Simulation summary

At the PET-OMAD-S (machine-learned potential) level, the (010) monoclinic AuSrSbSe3 surface (space group P2_1/m) (6.0 Å slab) shows an E_surf of 0.53 J/m2.

At the MACE-MPA-0 (machine-learned potential) level, the point defect Ag_Fe in L10 FeNi (substituted fraction x = 1/16) shows a ΔE_sub of 1.25 eV.

According to HISS, the (10-10) surface of Nb2CoNi3 (space group P63/mmc) (12.3 Å film) has a magnetization M of 0.78 μ_B/atom.

According to mBJ, KBaVF6 (space group P3m1) (remark: doubtful) has a calculated largest Eg near the Fermi energy of 3.908 eV.

At the r²SCAN level, the point defect Mn_Cu in tetragonal Cu4CsS3 (space group P4/mmm) (substituted fraction x = 1/16) shows a ΔE_sub of -1.39 eV.

At the r2SCAN+rVV10 level, an isolated sheet of monoclinic Mo2S2SeTe (space group C2/m) (1L nanosheet) shows a calculated lowest direct band-gap energy E_dir of 1.552 eV.

At the PET-MAD-S 1.6 (machine-learned potential) level, orthorhombic PdSr2 (space group Pnma) shows an enthalpy of formation of -0.42 eV/atom.

At the HISS level, the (10-10) trigonal YBa2S3 surface (space group P-3m1) (14.4 Å slab) shows an electronic density of states near the Fermi level (within about 0.2 eV) of 0.231 states/eV per atom.

At the GGA-PBEsol level, the (110) orthorhombic Cu3Au surface (space group Pmmm) (6.4 Å slab) shows a calculated band gap Eg of 0.00 eV. Measurements on bulk Cu3Au (phase not stated) find a band gap of 0 eV (metallic, no gap).

According to HSE12s, the (110) surface of Mg4La5Al (space group P4/mmm) (10.9 Å film) has a calculated band gap Eg of 0.00 eV.

At the HSE03 level, the point defect Ni_Pd (14-fold site) in trigonal In3Pd4Mg2 (space group P-3m1) (substituted fraction x = 1/16) shows an electronic density of states near the Fermi level (within about 0.4 eV) of 0.308 states/eV per atom.

According to GGA-PBEsol, the (100) monoclinic Al3Ga8 surface (space group C2/m) (8.5 Å slab) has a calculated band gap Eg of 0.00 eV.

According to GAM, a neutral H interstitial in K2Mo3As3 (space group P-6m2) (32-atom cell) has an electronic density of states near the Fermi level (within about 0.4 eV) of 0.454 states/eV per atom.

At the HSE level, rhombohedral GaCuPdBa (space group R3m) shows a calculated band gap Eg of 0.00 eV.

At the HSE level, tetragonal Zn2Au2Sr (space group I4/mmm) (remark: doubtful: it includes the strain energy of another functional's geometry) shows an enthalpy of formation of -0.49 eV/atom.

At the DFT-LDA level, the point defect O_F in cubic Cs4HF3 (space group Pm-3m) (substituted fraction x = 1/12) (remark: doubtful: the moment doesn't fit the electron count, so bands are partly filled on this k-mesh) shows a net spin magnetic moment per cell of 0.573 μ_B and a largest local spin magnetic moment μ_spin of 0.594 μ_B.

At the r²SCAN level, the point defect Ga_Sn in tetragonal Sn2Ag (space group I4/mmm) (substituted fraction x = 1/18) shows an electronic density of states near the Fermi level (within about 0.4 eV) of 0.369 states/eV per atom.

According to GGA-PBEsol, rhombohedral AgAu2Nb (space group R3m) has a V/N of 17.0 Å³ per atom.

At the HISS level, the (110) tetragonal PdZrSc2 surface (space group P4/mmm) (4.6 Å slab) shows an E_vac − EF of 3.18 eV.

According to GGA-PBEsol, the (100) orthorhombic AlPtCa surface (space group Pnma) (14.2 Å slab) has an E_vac − EF of 4.15 eV.

At the r²SCAN level, the neutral point defect Vac_Sb in trigonal NiZr3Hf3Sb2 (space group P31m) (supercell of 27 atoms) shows an electronic density of states near the Fermi level (within about 0.4 eV) of 0.828 states/eV per atom.

At the MS2 level, the point defect Sb_Sn (site 2 of 3) in monoclinic Sn5Pd2Mg4 (space group P2/m) (substituted fraction x = 1/15) (remark: doubtful: it includes the strain energy of another functional's geometry) shows a ΔE_sub of 0.07 eV.

At the GGA-PBEsol level, tetragonal SnIn2AgCu2 (space group P-4m2) shows a V/N of 19.6 Å³ per atom.

According to GGA-PBEsol, rhombohedral Pd2Cr2C (space group R-3m) has an electronic density of states near the Fermi level (within about 0.2 eV) of 1.116 states/eV per atom, a shear modulus (VRH average) of 107.3 GPa, an E_VRH of 278.7 GPa, a stiffness matrix element C11 of 384.2 GPa, a stiffness matrix element C12 of 143.3 GPa and a stiffness matrix element C13 of 149.1 GPa.